Simulation summary

Crystal, System, Theory, Remark, Isotropic Si-29 hyperfine coupling of the atom with the most spin (charge state 0) [MHz]
H_i in the interfacial region of SiO₂ on Si(110), "7.7 Å into the Si from interface 1, bonded to 2 Si at charge +1, bonded to 1 Si at charge -1", HSE06, one site in one model; this method missed its lab check, -106.7